With r²SCAN, we obtain for a Si₂Ge≡Ge• centre near the SiO2/relaxed Si0.5Ge0.5(001) interface (0.9 Å into the Si0.5Ge0.5 from interface 1, total charge 0, reaction: Ge• + NH3 → Ge-NH2 + H) (remark: one path at one site in one model; the bonds that change differ from those named; the released atom ends up bonded, not free; not checked against measurements) an E_TS − E_FS of 0.09 eV.
With HSE06 ΔSCF on r²SCAN+rVV10 geometries, we obtain for a Cl atom (bonded to Al, and to Ga of the surface) of intact adsorbed AlMe2Cl on bare GaAs(110) (coverage 0.74 per nm²) (remark: not checked against measurements) a core-level Cl 2p3/2 binding-energy shift relative to Cl bonded to Al in gaseous AlMe2Cl of -1.35 eV.
Calculations on the reaction Rh(C2H4)2(Cp)* → Rh(cyclo[CCHCHCHCH])(C2H4)2* + H* on Rh(100) with rev-vdW-DF2 (remark: this method missed its lab check; an adsorbate's ring lies on the surface, and has nearly left its metal; the barrier may be far too high, as the path may not begin at the reactant's lowest pose) yield a forward barrier E_a,fwd, referenced to the adsorbed reactant of 0.44 eV.
Calculations on free-standing monolayer 1H-MoS2 with one Nb_Mo substitutional defect and one adsorbed Re atom (at its most stable site) with r²SCAN+rVV10 (remark: a lower state that displaces an atom of the sheet isn't counted) yield a total spin moment M_tot of 0.0 Bohr magnetons.
With r²SCAN+rVV10, we obtain for an SnS-type monolayer of PbTe (relaxed from a polar start) (remark: not checked against measurements; it has no polar well) an armchair-direction cell parameter of 4.607 Å, a zigzag lattice parameter a_zz of 4.607 Å, a height difference h between the uppermost and lowermost atomic planes of 3.28 Å and a ferroelectric displacement of the metal atoms in the armchair direction of 0.002 Å.
With PBEsol on HSE06 geometries, we obtain for Al-site Mg adjacent to Al-site Li in wurtzite aluminium nitride (charge 0, spin 3/2, about Cs symmetry, nucleus: Al with 4 N at 1.86 to 1.89 Å, 1.86 Å from the atom with the most spin, mean of 2 alike) an aluminum-27 nuclear quadrupole coupling eQV_zz/h of 2.02 MHz and a local spin population from Voronoi analysis of 0.003 electrons.
With r²SCAN+rVV10, we obtain for initially bare rutile TiO2(110), after replacing 7.8 O per nm² by S (1.15 nm² supercell) (remark: sensitive to the slab's thickness) a n_bb,broken per simulation cell of 0.
With binary-encounter-Bethe (BEB) theory on G0W0 levels//ωB97X-D3(BJ), we obtain for gaseous BuPO3H2 (name: butylphosphonic acid) (remark: this method missed its lab check) a peak electron-impact total ionization cross section (TICS) of 19.5 Å².
With LAK on r²SCAN geometries, we obtain for an O atom (bonded to 2 Ga and 2 Zn; 3.25 Å from the defect) at an O vacancy holding one H (charge -1; as H on metal; the missing O was bonded to 2 Ga and 2 Zn; nearest metals Ga at 1.8 Å, Zn at 2.2 Å, Ga at 2.4 Å, Zn at 3.3 Å and Ga at 3.6 Å) in In-Ga-Zn oxide (amorphous, 1:3:2 metal atomic ratio) (remark: such values missed their lab check; a learned potential made the glass; metals trap two of the electrons, and in HSE06 such forms are almost never as stable as charge +1) a C_Q(¹⁷O) of 1.85 MHz.
Calculations on the reaction Mo(CH2CHCH2)Cp(CO)2* → MoCp(CO)2* + CH2CHCH2* on Mo(321) precovered with 6.6 CO per nm² (1.67 nm² cell) with harmonic transition-state theory on optB88-vdW//rev-vdW-DF2 (remark: the same calculation in rev-vdW-DF2 missed its lab check on clean surfaces' barriers; an adsorbate's ring lies on the surface, and has nearly left its metal; the barrier may be far too high, as the path may not begin at the reactant's lowest pose; the saddle is mainly another motion than the bond's breaking; may be too fast, as any rise to the separated fragments isn't counted) yield a log10 k_fwd (s⁻¹) at 200 °C of 5.7, a log10 k_fwd (s⁻¹) at 300 °C of 7.0 and a log10 k_fwd (s⁻¹) at 400 °C of 8.0.
With r²SCAN, we obtain for the recoil ejection of H from the surface of monoclinic HfO2(-111), bare before 0.8 nm⁻² of HBr was added (H knocked outward at 0° to the surface normal, starting 0.39 Å below the highest atom, 1 H-O bond to the substrate, 1.31 nm² supercell at 0 K) a H–O internuclear separation for the bond holding it to the surface before the recoil is applied of 0.97 Å, a q(H) of the kicked atom (Bader partitioning, before recoil) of 0.65 e and an avg. Bader charge (bonded O neighbors, pre-kick) of -1.32 e.
With r²SCAN+rVV10, we obtain for hydroxylated rutile SnO2(110), with 4.7 terminal OH and 4.7 bridging OH per nm², after replacing 7.0 OH per nm² by Br (1.29 nm² cell) (remark: sensitive to the slab's thickness) a mean net atomic charge (Bader) before modification, surface Sn that gains 1 added Br neighbors of 2.61 e, a mean Bader charge of surface Sn bonded to 1 added Br, after modification of 2.49 e, a mean Sn–O back-bond length before modification, for back bonds that stay intact, surface Sn bonded to 1 of the added Br of 2.069 Å and an avg. Sn-O back bond length, modified surface, intact bonds, surface Sn with 1 added Br of 2.060 Å.
Calculations on the aqueous reaction HF + H4F2N2Si2 (SMILES F[Si]1(F)N[SiH2]N1) → SiF3(NHSiH2NH2) (purely implicit solvation in pure water, undissociated molecules at 1 M) with PBE0-D3(BJ)/SMD//B3LYP-D4 (remark: checked against only a few measurements; the continuum hydrates HF too weakly) yield a Gibbs free energy of reaction at 25 °C of -118.3 kJ/mol.
With PBEsol on HSE06 geometries, we obtain for N-site C adjacent to B-site C in h-boron nitride (at the measured lattice, charge +1, spin 1/2, about C2v symmetry, nucleus: N with 3 B at 1.43 to 1.46 Å, 2.57 Å from the atom with the most spin, mean of 2 alike) an isotropic hyperfine parameter A_iso of ¹⁴N of 0.40 MHz, a dipolar hyperfine coupling T of ¹⁴N (A∥ = A_iso + 2T) of 1.49 MHz, a ¹⁴N NQCC of -0.36 MHz and a local spin population from Voronoi analysis of 0.029 electrons.
With r²SCAN ΔSCF, we obtain for the metal atom (of those within 4 Å) whose 1s level changes most at an O vacancy (charge +2) in In-Zn-O in the amorphous phase (In:Zn at. ratio 1:3) (remark: not checked against measurements; a learned potential made the glass; some sites include a lasting rearrangement of the glass) a 1σ width of the Zn 2p core-level shift (CLS) distribution for the 31 sites where that species is Zn of 0.26 eV.
Calculations on Cd_B-doped cubic BN (F-43m) at 1.56% B-site occupancy (1.3×10^21 cm^-3) (regularly spaced neutral dopants, constrained to the pristine r2SCAN cell, no SO coupling) with HSE06 on r²SCAN geometries (remark: not checked against measurements) yield a doping-induced conduction band edge shift (aligned at the host cores) of 0.079 eV, a remaining spectral weight at the bottom of the conduction band of 96 %, a Cd contribution to the conduction band minimum of 2.9 % and a spin splitting at the bottom of the conduction band (E_minority − E_majority) of 0.006 eV.
Calculations on the reaction Si-H + H2S → Si-SH + H2 of one molecule with one Si-H bond in hydrogenated a-Si containing 10 atomic percent hydrogen (represented by H12Si108) (for the bond with the lowest-energy transition state found) with r²SCAN+rVV10 (remark: barely checked against measurements; a learned potential made the glass; probably about 0.2 eV too low, to judge by coupled cluster on molecules; a higher saddle may lie on the way; the gap nearly closes, so one determinant may be unreliable; includes the molecule's move from another atom, where it may react more easily) yield an energy barrier relative to the most stable pre-reaction complex at the bond of 1.13 eV.
Calculations on the gas-phase protolysis Pt(acac)2 + H2O2 → Pt(acac)(OOH) + Hacac (Hacac: acetylacetone (enol), acac: acetylacetonate) with PW6B95-D3(BJ)//ωB97X-D3(BJ) (remark: the same calculation in ωB97M-V missed its lab check on activation energies; the saddle lies below the separated products; part of the path wasn't followed, so the barrier may be higher; a far lower saddle may exist) yield a H(TS) − H(separated reactants) at 298 K on the singlet (S = 0) surface of 42.6 kJ/mol.
With r²SCAN on r²SCAN+rVV10 geometries, we obtain for a surface O atom (bonded to H and 2 Zn; 1.9 Å below the adsorbate-free surface's top heavy atom) beside reacted hexafluoroacetylacetone (enol) (split into C5HF6O2 (on Zn) and H (on O)) on fluorinated w-ZnO(10-10), 11.9 F nm⁻² (adsorbate coverage of 0.75 per nm²) (remark: the surface is metastable, as it has a lower form; other products may be lower) a net Bader charge of the oxygen atom in the ground state of -1.27 e and an O Bader charge (core-hole state, incl. hole charge) of -0.85 e.
Calculations on the ligand transfer F* + SiBr4 → Br* + SiFBr3, which hands Br to a top Al atom (originally bonded to 4 F and 2 O) on a-AlOF (1.39 nm² supercell) with ωB97M-V//r²SCAN+rVV10 (remark: r2SCAN+rVV10 missed its lab check on barriers; a lower path may exist; one site of one small amorphous model; the barrier may be largely the molecule's release from another site; the starting site has a lower form) yield an energy barrier from the adsorbed state of 1.34 eV, an energy of the TS referenced to the separated reactants of 0.66 eV and a reverse barrier from the adsorbed products of 0.79 eV.
Calculations on the etch step (*O)SiF3 + HF(g) → *OH + SiF4(g) (HF breaking the last Si-O back bond, with a neighbouring group of the surface as the proton's relay; once the site has reacted with 2 HF) on amorphous SiO2 surface with 1.4 free OH/nm² (Si site, reactant r(Si-F) = 1.56, 1.57, 1.58 Å and r(Si-O) = 1.59 Å, rupture of the 1.59 Å bond, A_cell = 1.45 nm²) with r²SCAN+rVV10 (remark: one patch of a glass that a learned potential made; one site of one small amorphous model; the saddle covers only a later part of the step; the surface is metastable, as it has a lower form; charges from the smooth valence density) yield a Bader charge of the reacting Si atom at the transition state of 3.30 e and a Bader charge of the reacting F atom at the transition state of -0.83 e.
With r²SCAN with HSE06 band edges, we obtain for W on Si's site in Si2CN4 (Aea2) (remark: a charge may not be stable; the carriers may be the host's own) a lowest thermodynamically stable charge state of -4 e.
Calculations on Hf-site Ta in ordered Hf0.5Zr0.5O2 (Pc) (spin magnetic moments of 1 and 0 μB in charge states -2 and -3, respectively) with HISS (remark: one charge is never the lowest (negative U)) yield a mass-weighted structural difference ΔQ = (Σ m_i ΔR_i²)^½ between charge states -2 and -3 of 8.49 amu^½ Å and a largest atomic displacement between the -2 and -3 charge states of 0.53 Å.
Calculations on free-standing monolayer 1H-MoS2 with one Re_Mo substitutional defect and one adsorbed Bi atom with HSE06+rVV10 on r²SCAN+rVV10 geometries (remark: the same calculation in r2SCAN+rVV10 missed its lab check; may not be converged) yield a binding strength at the deepest site, measured from the isolated atom (positive if bound) of 0.47 eV and a relative energy of the deepest site (zero: adatom on pristine sheet) of -0.10 eV.